We ran r2SCAN on the (100) surface of NiGaSn (F-43m) (no spin) and found that its work function is 4.34 eV.